Simulation summary

PBEsol run on SnGe4 (C2/m, #12), substitutional Sb on the Sn site (SbSn), 1 of 6 replaced finished: density of electronic states g(E) within roughly 0.4 eV on either side of the Fermi level = 0.221 states/eV per atom
r²SCAN+SOC run on (10-10) Sn2GaY6 surface (P-62m, #189), 14.2-Å-thick slab (remark: doubtful: it includes the strain energy of another functional's geometry) finished: surface energy σ = 1.04 J/m²
r²SCAN+D3(BJ)-ATM run on L12 CuAu3, substitutional Re on the Cu site (ReCu), 1 of 8 replaced finished: ΔE_sub = 3.23 eV
r²SCAN+rVV10 run on Co6Ni3Cu (Amm2), neutral Co vacancy (next to 7 Co, 1 Cu and 4 Ni), 30-atom cell, from the pure elements (remark: doubtful: it includes the strain energy of another functional's geometry) finished: ΔEf = 1.88 eV
r²SCAN+SOC run on Li2UN2 (P-3m1), (11-20) surface, 5.2 Å film finished: magnetization M = 0.12 μB per atom
PBEsol run on Mo2WTa (Imm2, #44), neutral W-on-Mo antisite (WMo) (next to 2 Mo, 4 Ta and 2 W), 36-atom supercell finished: density of electronic states g(E) within roughly 0.4 eV on either side of the Fermi level = 0.461 states/eV per atom
BEEF-vdW run on (0001) Co3Ti surface (R-3m, #166), 12.3-Å-thick slab (remark: doubtful) finished: WF = 4.82 eV
rev-vdW-DF2 run on (1 1 0) Al3Rh2Nb surface (P4/mmm, #123), 4.2-Å-thick slab (remark: doubtful: the k-mesh, or the interpolation on it, may be too coarse) finished: WF = 4.65 eV
PBEsol run on Mo2Na8N4S3O (P1, #1) finished: theoretical Eg = 2.13 eV
HSEsol run on LaY2Mn4Sn4 (Immm) finished: magnetization M = 1.50 μB per atom
LDA run on YLaMg (I4mm, #107), substitutional In on the Mg site (InMg), 1 of 9 replaced (remark: doubtful: it includes the strain energy of another functional's geometry) finished: ΔE_sub = -0.95 eV
PBEsol run on (11-20) V2NbC2 surface (R-3m, #166), 6.0-Å-thick slab finished: surface energy σ = 3.46 J/m²
LDA run on Bi3Te2S (P-3m1), Nb substituting for Bi (next to 3 S), 1 in 18 (remark: doubtful: the moment doesn't fit the electron count, so bands are partly filled on this k-mesh) finished: theoretical gap between the highest occupied and lowest unoccupied levels = 0.000 eV
SevenNet-l3i5 (machine-learned potential) run on TaW6Mo (Cmmm), Pb substituting for Mo, 1 in 4 finished: ΔE_sub = 2.93 eV
r2SCAN run on CuSiF6 (P-1, #2) finished: magnetization M = 0.12 μB per atom
r2SCAN run on Zn4Zr3Se (I4/mcm, #140), substitutional Mg on the Zn site (MgZn), 1 of 16 replaced finished: length of lattice vector a = 7.404 angstrom, c-axis length = 10.34 angstrom, ⟨dNN⟩ (dopant site, 3-fold coordination) = 2.578 angstrom, lattice volume change on a per-atom basis = 0.951 %